Calculated properties

We ran PET-OMat-S (machine-learned potential) on RuCoPdSi6 (Imm2) and found that its lowest optical phonon frequency at Γ (imaginary shown as negative) is 88.94 cm-1.

When hexagonal WMoSe₄ (No. 187) is calculated with PET-OMat-S+D3(BJ) (machine-learned potential), the lowest optical phonon frequency at Γ (imaginary shown as negative) is 23.81 cm-1.